First-principles data

We ran r2SCAN on a (100) slab of L12 Cu3Au (Pm-3m) and found that its surface energy is 1.54 J/m².
We ran r2SCAN on a (103) slab of chalcopyrite magnesium silicon arsenide and found that its surface energy is 0.86 J/m².
When a (01-15) slab of rhombohedral UHf3N4 (R-3m) is calculated with r2SCAN, the surface energy is 1.90 J/m².
We ran r²SCAN+rVV10 on a (001) slab of orthorhombic La2Ni2Cu (Immm) (spin-restricted) and found that its surface energy is 1.13 J/m².
When a (30-1) slab of monoclinic GaAl31Sb16P16 (C2) is calculated with r2SCAN, the surface energy is 0.98 J/m².
When the (100) surface of BiIn7Si8O28 (C2) is calculated with r2SCAN, the surface energy is 1.05 J/m².
When a (110) slab of tetragonal Fe3Co (P4/mmm) is calculated with RPBE, the surface energy is 2.35 J/m².
When a (132) slab of orthorhombic Hg3TeSe2 (Imm2) is calculated with r2SCAN, the surface energy is 0.17 J/m².
We ran r²SCAN+rVV10 on a (121) slab of tetragonal AgCuZnSnTe4 (I-4) and found that its surface energy is 0.48 J/m².
When a (011) slab of orthorhombic chromium orthovanadate is calculated with r²SCAN+U+rVV10, the surface energy is 1.23 J/m².
When a (10-14) slab of rhombohedral MgTiN2 (R-3m) is calculated with PBEsol, the surface energy is 1.19 J/m².
We ran r²SCAN+rVV10 on a (001) slab of orthorhombic Ru2Ir (Cmcm) and found that its surface energy is 3.24 J/m².
When the (10-11) surface of PbGeO3 (R-3) is calculated with r2SCAN, the surface energy is 0.31 J/m².
When a (11-20) slab of hexagonal HoCo4Ni (P-6m2) is calculated with r2SCAN, the surface energy is 2.01 J/m².
When the (111) surface of YNi2 (Fd-3m) (no spin) is calculated with r2SCAN, the surface energy is 1.71 J/m².
When the (01-11) surface of La12Ag3CuGe4S28 (P3) is calculated with r2SCAN (remark: perhaps lowered by a distortion), the surface energy is 0.71 J/m².